Crystal & Space group & Method & Optical absorption edge at 1 μm⁻¹ (direct transitions only) [eV] & Calculated onset energy in excess of the band gap E$_g$ [eV] & Optical absorption edge at 10 μm⁻¹ (direct transitions only) [eV] & Absorption coefficient at 589 nm from direct transitions [per μm] & Limiting efficiency of a 0.5-micrometre-thick solar cell based on the direct absorption spectrum [%] \\
\hline
triclinic C$_{24}$H$_{16}$Cu$_2$FeI$_4$N$_8$ & P$\bar{1}$ & r²SCAN+rVV10 shifted to the HSE06 gap & 3.36 & 0.22 & 3.56 & 0.00 & 2.4 \\